{"formula": "PtUGe", "sg": "R3m", "xc": "DFT (r2SCAN)", "remark": "the magnetic order is undecided", "magnetic moment per atom [μB per atom]": 0.67}
{"formula": "cuprospinel (cupric ferrite)", "xc": "DFT (r2SCAN)", "remark": "the magnetic order is undecided", "magnetic moment per atom [μB per atom]": 0.14, "observed": "saturation moment per atom 0.186 μB (spinel, from saturation magnetisation)"}